Calculated properties

## Gd$_{3}$Cu$_{2}$Ge$_{4}$ (C2/m)
r2SCAN meta-GGA results
μ_0M_s: 1.40 T
degree of spin polarisation at the Fermi energy: 23 %

## Fe$_{2}$VO$_{4}$ (C2/m)
r2SCAN+U results
total magnetic moment per atom: 0.14 μB per atom
experiment: Fe2VO4 (spinel, Fd-3m): saturation moment per atom = 0.109 μB (4.2 K)

## SmRuSi (P4/nmm)
r2SCAN meta-GGA results
color coordinate L*: 73
CIELAB a*: -5
CIELAB b* (+ yellow, − blue): -1
CIE 1976 a,b chroma: 5

## MgZrRhIr (F$\bar{4}$3m)
r2SCAN meta-GGA results
color coordinate L*: 74
CIELAB a*: 2
CIELAB b* (+ yellow, − blue): 11
CIE 1976 a,b chroma: 11